Calculated properties

Task: estimate the r2SCAN+rVV10 result for rock-salt calcium polonide.
Answer: volume 34.4 Å³/atom